Simulation summary

Crystal, Symmetry, Theory, a [Å], Length of lattice vector b [Å], Cell length c [Å]
Sb₂SeTe₂, "P1̄, #2", rVV10, 4.307, 11.27, 11.38